First-principles data

r²SCAN gives SnB5O7F3 [Cmc21, #36] a formation energy per atom of -2.58 eV atom⁻¹.